First-principles data

compound; space group; functional; result
Ca2AlF8; C2/m, monoclinic; WC; electronic density of states near the Fermi level (within about 0.4 eV) 1.059 states/eV per atom
Y4InSe3; I4/mmm, tetragonal; HSEsol; "electronic density of states near the Fermi level (within about 0.4 eV) 0.238 states/eV per atom; Voigt–Reuss–Hill shear modulus 45.39 GPa; Young's modulus (Voigt–Reuss–Hill average) 113.5 GPa; elastic constant C11 189.1 GPa; elastic constant C12 20.16 GPa; elastic constant C13 19.69 GPa"
LaGd5PtMg2; Amm2, orthorhombic; PBEsol; "electronic density of states near the Fermi level (within about 0.4 eV) 2.122 states/eV per atom; electron spin polarization in an energy window around E_F -43.02 %; highest spin magnetic moment among all atomic sites 6.985 μ_B"
TiMo3; Fm-3m, cubic; WC; electronic density of states near the Fermi level (within about 0.4 eV) 0.827 states/eV per atom